Crystal	Space group	Functional	ΔH_f [eV/atom]
triclinic C5H6O4	#2	r²SCAN+rVV10	-0.61
Ba8RhAu2In	P2/m	r²SCAN	-0.41
BaNi2Ga	R-3m	r²SCAN	-0.31
rhombohedral RbErS2	#166	r²SCAN+rVV10	-2.18